crystal  space group  measured  functional  remark  result
Pd2CuIn  P4/mmm  -  r2SCAN  -  density 10.61 g/cm³; mean distance to the nearest neighbour 2.751 Å; lattice constant a 4.062 Å; lattice constant c 3.711 Å; mean distance from the Pd site to its 12 nearest neighbours 2.791 Å
Sc3RbCu2O6  C2/m  -  HSE06  -  density 4.334 g/cm³; mean distance to the nearest neighbour 1.977 Å; lattice constant a 5.709 Å; lattice constant b 9.633 Å; lattice constant c 6.374 Å; β of the conventional cell 104.2 °
Sc2AlGa  Amm2  -  r2SCAN  -  density 3.902 g/cm³; mean distance to the nearest neighbour 2.743 Å; mean distance from Ga to its 9 nearest neighbours 2.853 Å; mean distance from Al to its 9 nearest neighbours 2.856 Å
Ta2CB  P-3m1  -  PBEsol  -  density 13.14 g/cm³; mean distance to the nearest neighbour 2.292 Å; lattice constant a 3.149 Å; lattice constant c 11.32 Å; mean distance from the B site to its 6 nearest neighbours 2.331 Å
Co2GeS4  I-42m  -  PBEsol  -  density 4.224 g/cm³; mean distance to the nearest neighbour 2.159 Å; lattice constant a 4.986 Å; lattice constant c 10.08 Å; mean distance from the Co site to its 4 nearest neighbours 2.139 Å
TiFe4Au  F-43m  -  r2SCAN  doubtful  density 9.652 g/cm³; mean distance to the nearest neighbour 2.546 Å; lattice constant a 6.856 Å; mean distance from Fe to its 6 nearest neighbours 2.424 Å
Mg2AuAs  Fm-3m  -  r2SCAN  -  density 7.200 g/cm³; mean distance to the nearest neighbour 2.885 Å; lattice constant a 6.662 Å; mean distance from the Mg site to its 8 nearest neighbours 2.885 Å
Y2PdAg  P4/mmm  -  PBEsol  -  density 7.440 g/cm³; mean distance to the nearest neighbour 3.031 Å; lattice constant a 3.518 Å; lattice constant c 7.072 Å; mean distance from the Y site to its 14 nearest neighbours 3.254 Å
VSi2  Fm-3m  VSi2 (C40, P6222): density = 4.71 g/cm³ (calculated from X-ray cell)  r2SCAN  -  density 3.831 g/cm³; mean distance to the nearest neighbour 2.471 Å; lattice constant a 5.705 Å; shortest distance from V to another atom 2.471 Å
BSiSbN4  R3  -  HSE06  -  density 3.546 g/cm³; mean distance to the nearest neighbour 1.552 Å; lattice constant a 4.839 Å; lattice constant c 15.01 Å; mean distance from the Sb site to its 4 nearest neighbours 1.955 Å
Ti3Ni  P4/mmm  -  PBEsol  -  density 5.718 g/cm³; mean distance to the nearest neighbour 2.633 Å; lattice constant a 2.960 Å; lattice constant c 6.704 Å; mean distance from the Ti site to its first shell of neighbours 2.811 Å
Au4Al2Sn3BiSb2  I-42m  -  r2SCAN  -  density 9.332 g/cm³; mean distance to the nearest neighbour 2.824 Å; lattice constant a 6.613 Å; lattice constant c 13.43 Å; mean distance from the Al site to its 4 nearest neighbours 2.726 Å
CdZrO3  Pnma  -  r2SCAN  -  density 6.615 g/cm³; mean distance to the nearest neighbour 2.134 Å; lattice constant a 5.691 Å; lattice constant b 8.033 Å; lattice constant c 5.526 Å; mean distance from the Cd site to its 8 nearest neighbours 2.536 Å
Ti4Pt4Pb3Si  Amm2  -  r2SCAN  -  density 11.36 g/cm³; mean distance to the nearest neighbour 2.599 Å; lattice constant a 4.343 Å; lattice constant b 8.802 Å; lattice constant c 12.40 Å; mean distance from the Pb site to its 4 nearest neighbours 2.738 Å
Mn4Pd4BiSb3  P-43m  -  PBEsol  -  density 8.662 g/cm³; mean distance to the nearest neighbour 2.650 Å; lattice constant a 6.161 Å; mean distance from the Pd site to its 8 nearest neighbours 2.668 Å
YScSb2O8  I-4m2  -  HSE06  -  density 5.074 g/cm³; mean distance to the nearest neighbour 1.920 Å; lattice constant a 7.045 Å; lattice constant c 6.665 Å; mean distance from Sb to its 4 nearest neighbours 1.862 Å